DFT results

Mg4Pt2GaGe [P-6m2] was studied in r2SCAN, where its mean density of states in a window of roughly ±0.2 eV centred on EF equals 0.148 states/eV per atom.

The Ag_Au defect in AuCu4Sn3 [Pmm2] (site fraction 1/4) was studied in vdW-DF-cx (remark: doubtful: it includes the strain energy of another functional's geometry), where its substitutional energy equals 0.3 eV.